{"formula": "BCl2 + GeH3Cl abstraction channel of the gas-phase BCl3 + GeH3 reaction", "xc": "transition-state theory with Eckart tunneling on PW6B95-D3(BJ)//ωB97X-D3(BJ)", "base-10 logarithm of the limiting high-pressure rate constant k∞ in cm³ molecule⁻¹ s⁻¹ at 100 °C": -25.4, "base-10 logarithm of the limiting high-pressure rate constant k∞ in cm³ molecule⁻¹ s⁻¹ at 200 °C": -22.8, "base-10 logarithm of the limiting high-pressure rate constant k∞ in cm³ molecule⁻¹ s⁻¹ at 300 °C": -21.1, "base-10 logarithm of the limiting high-pressure rate constant k∞ in cm³ molecule⁻¹ s⁻¹ at 400 °C": -19.9}
{"formula": "gas-phase protolysis WH2Cp2 + (CH3)3CNH2 → WH((CH3)3CNH)Cp2 + H2", "xc": "transition-state theory with Eckart tunneling on r2SCAN-D4//ωB97X-D3(BJ)", "remark": "the same calculation in ωB97M-V missed its lab check on rates", "base-10 logarithm of the limiting high-pressure rate constant k∞ in cm³ molecule⁻¹ s⁻¹ at 100 °C": -51.9, "base-10 logarithm of the limiting high-pressure rate constant k∞ in cm³ molecule⁻¹ s⁻¹ at 200 °C": -44.2, "base-10 logarithm of the limiting high-pressure rate constant k∞ in cm³ molecule⁻¹ s⁻¹ at 300 °C": -39.1, "base-10 logarithm of the limiting high-pressure rate constant k∞ in cm³ molecule⁻¹ s⁻¹ at 400 °C": -35.5}
{"formula": "the gas-phase protolysis AlH(CH3)2 + CH3CH(CH3)OH → Al(CH3CH(CH3)O)(CH3)2 + H2", "xc": "transition-state theory with Eckart tunneling on r2SCAN-D4//ωB97X-D3(BJ)", "remark": "the same calculation in ωB97M-V missed its lab check on rates; overstated, as the saddle lies below the reactants", "base-10 logarithm of the limiting high-pressure rate constant k∞ in cm³ molecule⁻¹ s⁻¹ at 100 °C": -9.4, "base-10 logarithm of the limiting high-pressure rate constant k∞ in cm³ molecule⁻¹ s⁻¹ at 200 °C": -9.7, "base-10 logarithm of the limiting high-pressure rate constant k∞ in cm³ molecule⁻¹ s⁻¹ at 300 °C": -10.5, "base-10 logarithm of the limiting high-pressure rate constant k∞ in cm³ molecule⁻¹ s⁻¹ at 400 °C": -11.1}
{"formula": "the gas-phase protolysis AlH2(C2H5) + H2 → AlH3 + C2H6", "xc": "transition-state theory with Eckart tunneling on CCSD(T)//ωB97X-D3(BJ)", "remark": "the same calculation in ωB97M-V missed its lab check on rates", "base-10 logarithm of the limiting high-pressure rate constant k∞ in cm³ molecule⁻¹ s⁻¹ at 100 °C": -26.9, "base-10 logarithm of the limiting high-pressure rate constant k∞ in cm³ molecule⁻¹ s⁻¹ at 200 °C": -23.9, "base-10 logarithm of the limiting high-pressure rate constant k∞ in cm³ molecule⁻¹ s⁻¹ at 300 °C": -21.9, "base-10 logarithm of the limiting high-pressure rate constant k∞ in cm³ molecule⁻¹ s⁻¹ at 400 °C": -20.5}